Relaxed structures from a DFT study of N(CH3)2 adsorbed on Si-terminated Mo3Si(110) precovered with 8.9 C per nm²

They can include metastable forms and reference structures, such as a clean host or a free molecule. Learned potentials proposed many of the starting structures, and made any amorphous part.

A slab (C14H6Mo48NSi24), relaxed in rev-vdW-DF2 with the first 32 atoms held:
93
Lattice="11.9807 0 0 -3.9936 11.2955 0 0 0 25" pbc="T T F"
Si 5.99 0 6
Si 9.984 1.412 6
Si 1.997 2.824 6
Si 5.99 4.236 6
Si -1.997 5.648 6
Si 1.997 7.06 6
Si 5.99 8.472 6
Si -1.997 9.884 6
Mo 0.499 0.706 6.865
Mo 3.494 0.706 6.865
Mo -0.499 3.53 6.865
Mo 8.486 3.53 6.865
Mo 4.493 6.354 6.865
Mo 7.488 6.354 6.865
Mo 0.499 9.178 6.865
Mo 3.494 9.178 6.865
Mo 7.987 0.706 7.729
Mo 5.99 2.118 7.729
Mo 3.994 3.53 7.729
Mo 1.997 4.942 7.729
Mo 0 6.354 7.729
Mo -1.997 7.766 7.729
Mo 7.987 9.178 7.729
Mo 5.99 10.589 7.729
Mo 1.498 2.118 8.594
Mo 10.483 2.118 8.594
Mo 6.489 4.942 8.594
Mo 9.485 4.942 8.594
Mo 2.496 7.766 8.594
Mo 5.491 7.766 8.594
Mo -1.498 10.589 8.594
Mo 1.498 10.589 8.594
Si 7.926 2.743 9.449
Si -0.004 4.273 9.416
Si 3.967 5.647 9.399
Si 3.999 9.91 9.405
Si -3.987 11.293 9.415
Si 4 1.45 9.482
Si 8.002 7.069 9.488
Si -0.053 8.441 9.451
Mo 5.43 3.564 10.349
Mo 9.433 0.614 10.376
Mo 2.441 3.637 10.364
Mo 1.407 6.315 10.381
Mo -1.463 6.406 10.428
Mo 6.551 9.216 10.361
Mo -2.532 9.188 10.487
Mo 6.512 0.768 10.55
Mo 10.015 3.427 10.984
Mo 8.017 4.822 11.044
Mo 2.046 9.114 11.005
Mo 0.045 10.534 11.012
Mo 0.044 2.088 11.079
Mo 4.032 7.708 11.063
Mo 2.053 0.741 11.212
Mo 5.967 6.253 11.199
Mo 0.145 4.825 12.143
Mo 8.561 7.423 12.124
Mo 4.366 10.29 12.067
C 10.197 1.523 12.193
Mo 4.503 2.171 12.181
Mo 3.311 5.174 12.17
C 2.189 7.213 12.191
Mo 7.42 10.801 12.159
Mo 8.044 2.159 12.442
C 5.217 4.397 12.418
Mo 0.079 7.843 12.392
C -2.578 10.24 12.391
C -1.501 6.594 12.652
C 6.214 1.3 12.771
Si 6.065 8.491 12.83
Si 1.874 2.952 12.88
Si 9.682 4.937 13.015
Si 2.05 10.765 13.041
C 0.388 9.879 13.06
C 2.824 1.425 13.238
C 8.05 4.123 13.23
C 6.831 6.859 13.19
Si -1.184 10.874 13.455
C 1.782 4.657 13.584
C 5.948 10.213 13.55
Si 6.478 5.08 13.673
Si 9.497 0.679 13.862
Si 1.537 6.444 13.916
H 4.903 3.127 14.942
N 5.824 4.997 15.265
C 5.167 3.804 15.769
H 6.619 6.855 15.851
H 4.235 4.071 16.301
C 6.118 5.982 16.292
H 5.816 3.244 16.47
H 5.184 6.326 16.775
H 6.77 5.563 17.082

A slab (C14H6Mo48NSi24), relaxed in rev-vdW-DF2 with the first 32 atoms held:
93
Lattice="11.9807 0 0 -3.9936 11.2955 0 0 0 25" pbc="T T F"
Si 5.99 0 6
Si 9.984 1.412 6
Si 1.997 2.824 6
Si 5.99 4.236 6
Si -1.997 5.648 6
Si 1.997 7.06 6
Si 5.99 8.472 6
Si -1.997 9.884 6
Mo 0.499 0.706 6.865
Mo 3.494 0.706 6.865
Mo -0.499 3.53 6.865
Mo 8.486 3.53 6.865
Mo 4.493 6.354 6.865
Mo 7.488 6.354 6.865
Mo 0.499 9.178 6.865
Mo 3.494 9.178 6.865
Mo 7.987 0.706 7.729
Mo 5.99 2.118 7.729
Mo 3.994 3.53 7.729
Mo 1.997 4.942 7.729
Mo 0 6.354 7.729
Mo -1.997 7.766 7.729
Mo 7.987 9.178 7.729
Mo 5.99 10.589 7.729
Mo 1.498 2.118 8.594
Mo 10.483 2.118 8.594
Mo 6.489 4.942 8.594
Mo 9.485 4.942 8.594
Mo 2.496 7.766 8.594
Mo 5.491 7.766 8.594
Mo -1.498 10.589 8.594
Mo 1.498 10.589 8.594
Si 11.964 -0.001 9.401
Si 7.938 2.795 9.443
Si 0.005 4.261 9.41
Si 4.005 5.648 9.419
Si 3.963 9.899 9.436
Si 4.006 1.443 9.46
Si 7.996 7.102 9.484
Si -0.038 8.39 9.455
Mo -2.555 9.205 10.344
Mo 6.53 0.749 10.414
Mo 9.391 0.661 10.363
Mo 2.561 3.56 10.356
Mo 1.47 6.25 10.391
Mo 6.438 9.296 10.356
Mo 5.468 3.511 10.489
Mo -1.467 6.393 10.533
Mo 10.02 3.461 11.015
Mo 8.017 4.889 11.01
Mo 0.045 10.536 10.95
Mo 0.03 2.059 11.064
Mo 4.02 7.757 11.093
Mo 1.994 9.111 11.108
Mo 1.973 0.604 11.215
Mo 6.032 6.406 11.198
Mo 4.579 1.748 12.083
Mo 0.387 4.608 12.078
C 10.171 1.548 12.176
Mo 3.447 5.115 12.159
C 2.249 7.111 12.21
Mo 8.478 7.811 12.164
Mo 4.151 10.504 12.154
Mo 7.303 10.815 12.173
Mo 8.053 2.172 12.361
C 5.457 4.588 12.357
Mo 0.074 7.678 12.378
C -2.769 10.041 12.448
C 6.505 0.805 12.596
Si 2.094 2.804 12.838
C -1.813 6.95 12.78
Si 5.867 8.604 12.879
C 0.359 9.698 12.948
C 8.403 4.213 13.039
Si 10.062 5.121 13.044
C 2.878 1.189 13.212
C 6.812 7.072 13.231
Si 6.832 5.224 13.441
Si -1.255 10.639 13.381
C 1.973 4.52 13.55
Si 1.857 10.616 13.511
C 5.777 10.311 13.584
Si 9.558 0.819 13.915
Si 1.526 6.278 13.877
N 1.974 10.668 15.224
H 7.001 1.207 15.309
H 0.815 8.923 15.486
C 6.734 0.364 15.958
C 1.427 9.618 16.073
H 3.673 11.234 16.376
H 2.235 9.04 16.559
H 6.129 0.75 16.798
H 0.799 10.061 16.867

A slab (C14H6Mo48NSi24), relaxed in rev-vdW-DF2 with the first 32 atoms held:
93
Lattice="11.9807 0 0 -3.9936 11.2955 0 0 0 25" pbc="T T F"
Si 5.99 0 6
Si 9.984 1.412 6
Si 1.997 2.824 6
Si 5.99 4.236 6
Si -1.997 5.648 6
Si 1.997 7.06 6
Si 5.99 8.472 6
Si -1.997 9.884 6
Mo 0.499 0.706 6.865
Mo 3.494 0.706 6.865
Mo -0.499 3.53 6.865
Mo 8.486 3.53 6.865
Mo 4.493 6.354 6.865
Mo 7.488 6.354 6.865
Mo 0.499 9.178 6.865
Mo 3.494 9.178 6.865
Mo 7.987 0.706 7.729
Mo 5.99 2.118 7.729
Mo 3.994 3.53 7.729
Mo 1.997 4.942 7.729
Mo 0 6.354 7.729
Mo -1.997 7.766 7.729
Mo 7.987 9.178 7.729
Mo 5.99 10.589 7.729
Mo 1.498 2.118 8.594
Mo 10.483 2.118 8.594
Mo 6.489 4.942 8.594
Mo 9.485 4.942 8.594
Mo 2.496 7.766 8.594
Mo 5.491 7.766 8.594
Mo -1.498 10.589 8.594
Mo 1.498 10.589 8.594
Si 11.963 0.003 9.406
Si 7.939 2.793 9.444
Si -0.002 4.257 9.419
Si 3.993 5.642 9.405
Si 3.991 9.921 9.411
Si 3.999 1.405 9.489
Si 8.011 7.103 9.473
Si -0.057 8.392 9.453
Mo 9.393 0.671 10.374
Mo 6.529 0.768 10.442
Mo 2.557 3.56 10.363
Mo 1.454 6.25 10.38
Mo -2.557 9.218 10.354
Mo 6.453 9.282 10.365
Mo 5.45 3.51 10.463
Mo -1.475 6.415 10.537
Mo 10.009 3.48 11.036
Mo 7.996 4.886 11.007
Mo 2.039 9.065 10.981
Mo 0.04 10.471 11.042
Mo 0.018 2.069 11.072
Mo 4.05 7.736 11.075
Mo 1.968 0.605 11.21
Mo 6.047 6.403 11.162
Mo 4.546 1.777 12.093
Mo 0.382 4.647 12.083
Mo 3.47 5.135 12.144
Mo 4.169 10.453 12.121
C 10.174 1.543 12.207
C 2.232 7.162 12.183
Mo 8.488 7.813 12.201
Mo 7.282 10.819 12.18
C 5.506 4.549 12.326
Mo 8.088 2.187 12.416
Mo 0.07 7.771 12.421
C -2.819 10.05 12.478
C 6.49 0.967 12.637
Si 2.055 2.854 12.842
C -1.774 6.957 12.763
Si 5.892 8.559 12.879
C 8.386 4.235 13.024
Si 1.759 10.587 13.002
Si 10.038 5.129 13.052
C 2.81 1.244 13.233
C 6.848 7.008 13.208
C 0.153 9.732 13.227
C 1.995 4.576 13.55
Si -1.388 10.726 13.47
Si 6.747 5.169 13.589
C 5.768 10.267 13.59
Si 9.505 0.756 13.934
Si 1.543 6.332 13.86
H 5.19 3.135 14.803
N 6.315 4.865 15.229
C 5.726 3.602 15.643
H 7.406 6.526 15.919
H 6.489 2.886 16.008
C 6.995 5.579 16.299
H 4.996 3.771 16.455
H 7.824 4.984 16.731
H 6.287 5.814 17.112

A slab (C14H6Mo48NSi24), relaxed in rev-vdW-DF2 with the first 32 atoms held:
93
Lattice="11.9807 0 0 -3.9936 11.2955 0 0 0 25" pbc="T T F"
Si 5.99 0 6
Si 9.984 1.412 6
Si 1.997 2.824 6
Si 5.99 4.236 6
Si -1.997 5.648 6
Si 1.997 7.06 6
Si 5.99 8.472 6
Si -1.997 9.884 6
Mo 0.499 0.706 6.865
Mo 3.494 0.706 6.865
Mo -0.499 3.53 6.865
Mo 8.486 3.53 6.865
Mo 4.493 6.354 6.865
Mo 7.488 6.354 6.865
Mo 0.499 9.178 6.865
Mo 3.494 9.178 6.865
Mo 7.987 0.706 7.729
Mo 5.99 2.118 7.729
Mo 3.994 3.53 7.729
Mo 1.997 4.942 7.729
Mo 0 6.354 7.729
Mo -1.997 7.766 7.729
Mo 7.987 9.178 7.729
Mo 5.99 10.589 7.729
Mo 1.498 2.118 8.594
Mo 10.483 2.118 8.594
Mo 6.489 4.942 8.594
Mo 9.485 4.942 8.594
Mo 2.496 7.766 8.594
Mo 5.491 7.766 8.594
Mo -1.498 10.589 8.594
Mo 1.498 10.589 8.594
Si 4.011 1.46 9.435
Si -0.015 4.239 9.406
Si 3.993 5.64 9.418
Si -0.032 8.43 9.422
Si 3.967 9.892 9.438
Si 7.968 11.292 9.399
Si 7.952 2.771 9.484
Si 7.976 7.117 9.453
Mo 9.411 0.646 10.393
Mo 5.461 3.534 10.448
Mo 2.501 3.573 10.375
Mo 1.445 6.261 10.363
Mo -1.487 6.422 10.385
Mo -2.527 9.189 10.366
Mo 6.497 9.255 10.366
Mo 6.527 0.744 10.52
Mo 0.021 10.599 10.935
Mo 8.024 4.962 10.956
Mo -0.008 2.056 11.088
Mo 10.015 3.548 11.14
Mo 3.987 7.717 11.115
Mo 1.948 9.053 11.106
Mo 1.939 0.633 11.186
Mo 6.011 6.387 11.208
Mo 4.4 1.873 12.043
Mo 0.302 4.72 12.05
Mo 3.427 5.112 12.142
Mo 8.481 7.741 12.106
Mo 4.317 10.323 12.091
C 10.197 1.521 12.213
Mo -0.093 7.732 12.194
Mo 7.359 10.786 12.185
C 2.127 7.094 12.271
Mo 8.104 2.178 12.424
C 5.429 4.567 12.367
C -2.726 9.974 12.463
C 6.253 1.318 12.665
Si 1.956 2.884 12.901
Si 9.925 5.69 12.882
Si 5.973 8.521 12.908
C 0.364 9.776 12.907
C 8.557 4.242 12.957
Si 1.983 10.775 13.018
C 2.74 1.258 13.206
C 6.87 6.973 13.255
Si -1.239 10.704 13.337
Si 6.887 5.124 13.397
C -0.33 6.133 13.534
C 2.101 4.566 13.631
C 5.875 10.231 13.614
Si 9.462 0.693 13.895
Si 1.468 6.24 13.982
H 3.824 6.054 15.411
N 1.954 7.026 15.42
H 0.169 8.12 15.633
H 3.906 7.813 15.73
C 3.316 6.893 15.912
H 1.654 9.077 15.895
C 1.185 8.086 16.05
H 3.32 6.693 16.998
H 1.11 7.911 17.138

A slab (C14H6Mo48NSi24), relaxed in rev-vdW-DF2 with the first 32 atoms held:
93
Lattice="11.9807 0 0 -3.9936 11.2955 0 0 0 25" pbc="T T F"
Si 5.99 0 6
Si 9.984 1.412 6
Si 1.997 2.824 6
Si 5.99 4.236 6
Si -1.997 5.648 6
Si 1.997 7.06 6
Si 5.99 8.472 6
Si -1.997 9.884 6
Mo 0.499 0.706 6.865
Mo 3.494 0.706 6.865
Mo -0.499 3.53 6.865
Mo 8.486 3.53 6.865
Mo 4.493 6.354 6.865
Mo 7.488 6.354 6.865
Mo 0.499 9.178 6.865
Mo 3.494 9.178 6.865
Mo 7.987 0.706 7.729
Mo 5.99 2.118 7.729
Mo 3.994 3.53 7.729
Mo 1.997 4.942 7.729
Mo 0 6.354 7.729
Mo -1.997 7.766 7.729
Mo 7.987 9.178 7.729
Mo 5.99 10.589 7.729
Mo 1.498 2.118 8.594
Mo 10.483 2.118 8.594
Mo 6.489 4.942 8.594
Mo 9.485 4.942 8.594
Mo 2.496 7.766 8.594
Mo 5.491 7.766 8.594
Mo -1.498 10.589 8.594
Mo 1.498 10.589 8.594
Si 11.954 0 9.399
Si 0.005 4.262 9.405
Si 4 5.645 9.415
Si -0.061 8.391 9.449
Si 3.99 9.921 9.416
Si 4.009 1.422 9.487
Si 7.934 2.793 9.451
Si 7.994 7.097 9.482
Mo -2.558 9.212 10.35
Mo 9.394 0.668 10.381
Mo 6.524 0.758 10.428
Mo 2.557 3.569 10.361
Mo 1.446 6.262 10.377
Mo 6.435 9.285 10.363
Mo 5.454 3.541 10.487
Mo -1.475 6.416 10.55
Mo 10.033 3.466 11.005
Mo 8.032 4.886 11.013
Mo 2.028 9.075 10.984
Mo 0.029 10.47 11.043
Mo 0.039 2.061 11.063
Mo 4.037 7.736 11.079
Mo 1.973 0.605 11.198
Mo 6.046 6.389 11.212
Mo 4.568 1.774 12.124
Mo 0.372 4.642 12.067
Mo 4.139 10.473 12.142
C 10.176 1.565 12.192
Mo 3.426 5.154 12.159
C 2.21 7.171 12.193
Mo 8.497 7.818 12.181
Mo 7.305 10.822 12.17
Mo 8.067 2.196 12.392
C 5.409 4.593 12.391
Mo 0.056 7.806 12.441
C -2.772 10.045 12.419
C 6.486 0.946 12.652
Si 2.071 2.842 12.831
C -1.773 6.947 12.771
Si 5.867 8.6 12.879
Si 10.037 5.117 13.041
Si 1.695 10.585 13.015
C 8.375 4.231 13.06
C 2.837 1.211 13.19
C 6.817 7.073 13.238
C 0.063 9.77 13.229
C 1.954 4.565 13.55
Si 6.803 5.227 13.455
C 5.775 10.305 13.584
Si -1.51 10.726 13.672
Si 9.524 0.796 13.916
Si 1.51 6.327 13.861
H 8.862 8.793 14.941
N -2.163 10.645 15.265
C -2.834 9.46 15.77
H 2.66 1.191 15.854
C 2.152 0.324 16.296
H 8.226 9.739 16.314
H -2.186 8.885 16.459
H 1.229 0.679 16.791
H -1.187 11.185 17.075
